First-principles data

CoIr3Sb4Te4 in R3, -2.4% biaxial strain parallel to (0001) / DFT-PBEsol / mean atomic volume: 20.7 A^3/atom